Na2ThTe3 in C2/m
functional: r²SCAN+rVV10
electron mass 4° off the [101] direction: 0.52 m_e
conduction-band effective mass along b: 0.57 m_e
electron mass 5° off the [10$\bar{1}$] direction: 1.4 m_e

monoclinic LaFe$_4$Cm$_3$O$_{12}$ in Pm, #6
functional: r²SCAN+U
mean Bader atomic volume of lanthanum: 17.2 Å^3
mean Bader atomic volume of iron: 7.3 Å^3
mean atomic basin volume of curium from Bader analysis: 16.4 Å^3
mean Bader atomic volume of oxygen: 11.9 Å^3

HfTi2Ni9 in P4/mmm
functional: r2SCAN
absorption cross section per unit volume of a small sphere in water from 400 to 700 nm: 7.4 μm²/μm³
absorption cross section per unit volume of a small sphere in water from 700 to 1350 nm: 1.6 μm²/μm³

triclinic potassium thallium manganese chloride (KTl$_2$MnCl$_6$) in P$\bar{1}$, #2
functional: r²SCAN+U+rVV10
absolute local spin moment on Mn including SOC: 3.75 μB
spin contribution to the total magnetic moment with SOC: 4.00 μB per formula unit